DFT results

PBEsol+D3(BJ) gives tetragonal Cd2GaLiS4 (No. 82) (+4.5% biaxial strain in the (001) plane) a mean electron mass of 0.20 electron masses.